amorphous InGaZnO4 quenched at 3 K/ps, O atom (bonded to 1 In and 2 Ga; 3.37 Å from the defect) at interstitial H (charge +1; as a hydroxyl; nearest metals Ga at 2.4 Å, Zn at 2.5 Å, In at 2.9 Å, Zn at 3.0 Å and Ga at 3.3 Å); LAK on r²SCAN geometries (remark: such values missed their lab check; a learned potential made the glass); NQCC C_Q for ¹⁷O: -3.87 MHz
In-Ga-Zn oxide (amorphous, 1:3:6 metal atomic ratio), O atom (bonded to 1 Ga and 2 Zn at 1.77 to 1.93 Å), non-defective cell, melt-quench realization 6; DFT-r2SCAN (remark: such values missed their lab check; a learned potential made the glass); NQCC C_Q for ¹⁷O: 4.54 MHz; EFG asymmetry parameter η: 0.74
amorphous In-Ga-Zn oxide (In:Ga:Zn = 4:1:1), O atom (bonded to 3 In and 1 Zn at 2.11 to 2.21 Å), defect-free, quenched sample 7; HSE06 on r²SCAN geometries (remark: such values missed their lab check; a learned potential made the glass); NQCC C_Q for ¹⁷O: 2.76 MHz
In-Ga-Zn oxide (amorphous, 1:2:1 metal atomic ratio), O atom (bonded to 1 In, 2 Ga and 1 Zn; 3.03 Å from the defect) at interstitial H (charge +1; as a hydroxyl; nearest metals Zn at 2.4 Å, Ga at 2.4 Å, In at 2.6 Å, In at 2.6 Å and In at 2.7 Å); DFT-r2SCAN (remark: such values missed their lab check; a learned potential made the glass); NQCC C_Q for ¹⁷O: -2.72 MHz; EFG asymmetry parameter η: 0.89